Calculated properties

Compound; Space group; Method; Remark; Total energy with respect to the P63mc structure [meV/atom]
CaAuAs; No. 109; PBEsol+D3(BJ); doubtful: it includes the strain energy of another functional's geometry; 94.26